DFT results

Compound; Space group; System; Theory; Remark; Result
tetragonal Sr2CoMoO6; -; La_{Sr} defect, site fraction 1/6; r2SCAN; not the ground state; "density of states N(E) averaged over approximately E_F ± 0.4 eV 0.201 states/eV per atom; spin polarization near the Fermi level -72.37 %; total magnetic moment per cell 8 μB; max. atomic spin moment m_s 2.581 μB"
Mo5RuIrAl; #25; -; SCAN+rVV10; -; density of states N(E) averaged over approximately E_F ± 0.4 eV 0.569 states/eV per atom
WMo3N2; #115; N_{i} (q = 0) defect, 24-atom supercell; HSE06; -; density of states N(E) averaged over approximately E_F ± 0.4 eV 0.400 states/eV per atom
ZrIrIn5; #123; Zr_{In} (q = 0) defect (12-fold site), 28-atom supercell; vdW-DF2; -; density of states N(E) averaged over approximately E_F ± 0.4 eV 0.485 states/eV per atom